Task: estimate the PBE result for a (11$\bar{2}$0) slab of ferroelectric LiNbO$_3$ (10.3 Å slab) (remark: doubtful: it includes the strain energy of another functional's geometry).
Answer: specific surface energy 1.01 J/m^2

Q: What does PBE give for the (001) surface of NiSi (Pmmn) (18.7 Å film) (remark: doubtful: it includes the strain energy of another functional's geometry)?
A: The specific surface energy is 1.82 J/m^2.

Q: What does r²SCAN give for a (100) slab of Hf$_2$Al$_3$ (Fdd2, #43) (7.1 Å slab)?
A: The specific surface energy is 1.93 J/m^2.

Q: What does PBE+D3(BJ) give for a (110) slab of tiemannite (HgSe) (15.5 Å slab) (remark: doubtful: it includes the strain energy of another functional's geometry)?
A: The specific surface energy is 0.35 J/m^2.

Task: estimate the MACE-MPA-0 (machine-learned potential) result for a (010) slab of ordered LiTa$_{0.5}$Nb$_{0.5}$O$_3$ (Amm2, #38) (6.6 Å slab).
Answer: specific surface energy 0.25 J/m^2

Q: What does PET-OMat-S (machine-learned potential) give for a (110) slab of FeB (I4$_1$/amd, #141) (4.1 Å slab)?
A: The specific surface energy is 2.14 J/m^2.

Task: estimate the PBEsol result for a (110) slab of YVO$_4$ (I4$_1$/amd, #141) (10.1 Å slab).
Answer: specific surface energy 0.81 J/m^2

Q: What does PET-OMat-S (machine-learned potential) give for the (100) surface of ThRu2Ge2 (I4/mmm) (4.2 Å film)?
A: The specific surface energy is 1.57 J/m^2.

Q: What does LDA give for a (11$\bar{2}$0) slab of Ga$_5$N$_2$P$_2$As (R3m, #160) (5.4 Å slab)?
A: The specific surface energy is 0.76 J/m^2.

Q: What does LDA give for a (010) slab of WSiGe (Pmmn, #59) (16.0 Å slab) (remark: doubtful: it includes the strain energy of another functional's geometry)?
A: The specific surface energy is 2.31 J/m^2.

Q: What does MACE-MPA-0 (machine-learned potential) give for the (100) surface of Ni3Sn (Pmmn) (6.4 Å film)?
A: The specific surface energy is 1.49 J/m^2.

Q: What does SevenNet-0 (machine-learned potential) give for a (010) slab of Sr$_3$Fe$_2$O$_5$ (Immm, #71) (7.6 Å slab)?
A: The specific surface energy is 0.84 J/m^2.